{"formula": "Pb(HCO₂)(OH)", "sg": "P1̄", "xc": "r2SCAN", "heat of formation [eV/atom]": -1.06}
{"formula": "Cs6TlPb8", "sg": "R-3", "xc": "r2SCAN", "heat of formation [eV/atom]": -0.31}